[PBEsol] YAlN2 (P3m1), on the lattice of InAlN2: mean distance to the closest neighbouring atom = 1.931 Å, average nearest-neighbor distance at the 4-coordinate Y site = 2.138 Å